First-principles data

optB86b-vdW gives Mg4Hf4Cu3AgZn4 in P-43m (remark: doubtful) a N(E) within ~0.4 eV of E$_F$ of 0.377 states/eV per atom.